Simulation summary

[HSE06] HfNF [P2₁/c, monoclinic]: formation energy from the elements = -2.70 eV/atom